With HSE12s, we obtain for Mn substituting for Ti (MnTi) (site 2 of 2) in Co₂MoTi₃Si₃ in Amm2, no. 38 (1 in 12) (remark: doubtful: the cells may be in different spin or electronic states, so their differences needn't come from the stated change) a density of states within about 0.4 eV of the Fermi level of 0.298 states/eV per atom, a spin polarisation near the Fermi level of 14.49 % and a net spin moment of the cell of 12.93 μB.